Calculated properties

Compound & Space group & Case & Functional & Remark & Result \\
\hline
diamond-cubic germanium & - & O$_\text{i}$-H$_\text{i}$, at the measured lattice, charge +1, C2 symmetry, local vibrational mode: the 3rd highest of 5 & PBEsol & - & harmonic wavenumber (64-site cell, one k-point) 603 cm-1 \\
GaN constrained to the flat-layered hexagonal structure with Sc (50% of total cations) segregated to every second cation layer along [0001] & - & fully relaxed Ga$_{24}$Sc$_{24}$N$_{48}$ supercell & r²SCAN+rVV10 & - & lattice constant a 3.540 Å; lattice constant c 4.476 Å \\
SiF$_{2}$I* → SiFI* + F* on the Ni/Si-terminated NiSi(010) surface (lattice parameters b < a < c) & - & - & r²SCAN+rVV10//rev-vdW-DF2 & the same calculation in rev-vdW-DF2 missed its lab check & activation barrier from the adsorbed reactant 0.47 eV \\
non-crystalline Al$_{2}$O$_{3}$ carrying 7.2 OH per nm² of surface & - & surface O atom (bonded to H and Al, and to Ge of the adsorbate; 0.1 Å below the adsorbate-free surface's top heavy atom) beside intact adsorbed GeCl4, adsorption density 0.90 nm⁻² & PBEsol ΔSCF on r²SCAN+rVV10 geometries & its lab check passed, but had no case like this; one small patch, and a learned potential made the glass; the surface is metastable, as it has a lower form; a bond of the surface opens & core-level O 1s binding energy (from the vacuum level of the adsorbate-free surface, calibrated to one measured line) 537.59 eV; core-level O 1s binding-energy shift (relative to the substrate's own line) 1.55 eV \\
Si(110), with one H on each top Si atom & - & reaction Si-H* + PH2(tBu) → Si-PH2* + isobutane (PH2(tBu) = (tert-butyl)phosphine), 1.25 nm² cell, gas at 10 Pa & transition-state theory on r²SCAN+rVV10 & this method missed its lab check on sticking probabilities; from a constrained structure, not a true saddle; with estimated vibrations & log10 of the net rate per site in s⁻¹, ignoring competing reactions (150 °C) -39.1; log10 of the net rate per site in s⁻¹, ignoring competing reactions (250 °C) -31.6; log10 of the net rate per site in s⁻¹, ignoring competing reactions (350 °C) -26.5; log10 of the net rate per site in s⁻¹, ignoring competing reactions (450 °C) -22.8 \\
non-crystalline InGaZnO$_{4}$ carrying 6.9 OH per nm² of surface & - & N atom (bonded to 2 C and Hf, and to Ga of the surface) of intact adsorbed Hf(NMe2)4, adsorption density 0.86 nm⁻² & HSE06 ΔSCF on r²SCAN+rVV10 geometries & its lab check passed, but had no case like this; one small patch, and a learned potential made the glass; the surface is metastable, as it has a lower form & core-level N 1s binding energy (from the vacuum level of the adsorbate-free surface, calibrated to one measured line) 403.52 eV \\
gas-phase reaction SiCl3(CH2CH2CH3) + Si(OH)(NH2)3 → Si(NH2)3(OSiCl2(CH2CH2CH3)) + HCl & - & second reactant: a molecular model of a silanol on nitride; surface modeled: silicon nitride & r²SCAN-D4//ωB97X-D3(BJ) & not checked against measurements & reaction enthalpy at 298 K -41.8 kJ/mol \\
MoS$_{2}$ monolayer & - & one impact of a neutral 25 eV H atom, incidence along the surface normal, impact parameters of 1.44 Å and 1.89 Å with respect to two first-layer S atoms, surface temperature 0 K, depth counted downward from the top host atom & r²SCAN molecular dynamics & one trajectory, not a mean & kinetic energy of the projectile (at 0.1 fs) 25.05 eV; kinetic energy of the projectile (at 1 fs) 25.08 eV; kinetic energy of the projectile (at 1.9 fs) 25.15 eV; kinetic energy of the projectile (at 2.9 fs) 25.22 eV; kinetic energy of the projectile (at 3.8 fs) 24.72 eV; kinetic energy of the projectile (at 4.7 fs) 24.46 eV \\
amorphous indium zinc oxide with an atomic In:Zn ratio of 1:2 & - & O atom (bonded to 1 In and 3 Zn at 1.93 to 2.22 Å), pristine, quenched model 1 & LAK on r²SCAN geometries & such values missed their lab check; a learned potential made the glass & quadrupole coupling C_Q of ¹⁷O 1.83 MHz \\
scandium trialuminide & Pm$\bar{3}$m & Fe$_\text{Al}$ defect & r²SCAN + defect scattering theory & not checked against measurements; the functionals differ widely & residual resistivity in the dilute limit 8.56 μΩ cm per at.% \\
pristine Mo(110) & - & full inhibitor layer of isopropanol (bound by iPrOH → C3H7O* + ½ H2), 1.54 nm² surface unit cell, packing density 3.9 molecules/nm² & r²SCAN+rVV10 & this method missed its lab check on layers' densities and losses; the full layer's count is a toss-up & mean reaction energy per molecule -1.92 eV; reaction energy of putting back the most weakly held molecule -1.63 eV \\
reaction NHBr$_{2}$(g) → NHBr(g) + Br(g) & - & - & B2GP-PLYP-D3(BJ)//ωB97X-D3(BJ) & not checked against measurements & bond dissociation energy at 0 K 1.60 eV \\